Simulation summary

chalcopyrite CuGaTe2 (space group I-42d) (-0.8% biaxial strain in the (001) plane) was studied in PET-OMAD-S (machine-learned potential), where its volume per atom equals 27 A^3/atom.
Within PBE+D3(BJ), hexagonal InGaTe2 (space group P63mc) is found to have a frequency of the lowest Γ-point optical mode (negative values denote imaginary frequencies) of 18.53 cm^-1.
Y2HfZrO7 (space group Cm) was studied in r²SCAN, where its average electron effective mass equals 0.81 mₑ.
Within GW (G₀W₀@PBE), monoclinic SnGeTe2 (space group Cm) (remark: doubtful: the step to a band edge, which was taken from another method's bands, may not hold here) is found to have a calculated minimum direct band gap of 0.301 eV.